compound  symmetry  method  result
CuCeNTe  P4/nmm, #129  r²SCAN  mean Bader atomic volume of cerium 18.3 Å^3; mean Bader atomic volume of copper 14.4 Å^3; mean Bader atomic volume of nitrogen 13.2 Å^3; mean Bader atomic volume of tellurium 31.5 Å^3
Sr5B3O9Cl  C222_1, #20  r²SCAN  modulus of rigidity (G) 30.3 GPa; Young's modulus (Y) 80.7 GPa; Poisson's ratio ν 0.33; density 4.09 g/cm3; bulk modulus under hydrostatic loading 78.5 GPa; Ranganathan–Ostoja-Starzewski anisotropy index 0.57
Ag2Mg3La2  C2/m, #12  r²SCAN  interband contribution to ε_2 at 3 eV 6.7; interband contribution to ε_2 at 5 eV 4.4
Ti4FeS8  C2/m, #12  r²SCAN  orbital-resolved DOS at E_F for Fe 3d (eV⁻¹ per Fe atom) 1.39; orbital-resolved DOS at E_F for Ti 3d (eV⁻¹ per Ti atom) 0.86; orbital-resolved DOS at E_F for S 3p (eV⁻¹ per S atom) 0.082
AlCr3C2  P6_3/mmc, #194  r²SCAN  magnetization M 0.39 Bohr magnetons per atom
Y5La3S8  R-3m, #166  r²SCAN  orbital-resolved DOS at E_F for La 5d (eV⁻¹ per La atom) 0.79; orbital-resolved DOS at E_F for La 4f (eV⁻¹ per La atom) 0.22; orbital-resolved DOS at E_F for Y 4d (eV⁻¹ per Y atom) 0.69; orbital-resolved DOS at E_F for S 3p (eV⁻¹ per S atom) 0.073
YMg7  I4/mmm  r²SCAN  real permittivity ε′ at 633 nm -19; absorptive part ε_2 of the complex permittivity for 633 nm light 20
CsTaCl6  C2/c  r2SCAN+rVV10  average net Bader charge per Cs atom 0.89 e; average net Bader charge per Ta atom 2.62 e; average net Bader charge per Cl atom -0.59 e
Mg5Pd2  Ibam  r²SCAN  zz component of the Pd electric-field-gradient tensor in its principal axis system -3.20 ×10²¹ V/m²; Pd quadrupolar asymmetry parameter η_Q 0.45; magnitude of e²qQ/h at the Pd site 51.0 MHz; highest ν_NQR(Pd) 14.8 MHz
PbAsO2Cl  P2_12_12_1, #19  r2SCAN shifted to the HSE06 gap + spin-orbit coupling  long-wavelength limit of the optical refractive index n_∞ 2.10; electronic dielectric constant 4.42; refractive index at a wavelength of 589 nm 2.18; birefringence Δn at long wavelengths 0.037; optical anisotropy Δn (589 nm) 0.040; V_d 19
AlPdRhZr  I-4m2, #119  r²SCAN  ρλ along the worst axis 57.9 ×10⁻¹⁶ Ω m²
MgTl2LiCl5  Cmc2_1, #36  r2SCAN+rVV10  magnitude of e²qQ/h at the Mg site 3.11 MHz; highest ν_NQR(Mg) 0.830 MHz
Ba2Rh2GeSi  P4mm  r2SCAN+rVV10  mean Bader atomic volume of barium 39.4 Å^3; mean Bader atomic volume of rhodium 19.7 Å^3; mean Bader atomic volume of germanium 25.9 Å^3; mean Bader atomic volume of silicon 23.2 Å^3
Na3ThC4O12  R32, #155  HSE  computed band gap 2.04 eV
Mg2Cd2Te3Se  C2  r2SCAN+rVV10  11 component of the elastic stiffness tensor in Voigt notation 62.1 GPa; 12 component of the elastic stiffness tensor in Voigt notation 37.8 GPa; 13 component of the elastic stiffness tensor in Voigt notation 30.2 GPa; 22 component of the elastic stiffness tensor in Voigt notation 53.8 GPa; 23 component of the elastic stiffness tensor in Voigt notation 37.4 GPa; 33 component of the elastic stiffness tensor in Voigt notation 60.6 GPa
Be17Ca12O29  F-43m, #216  HSE  computed direct band gap 5.05 eV; computed band-gap energy (incl. SOC) 5.05 eV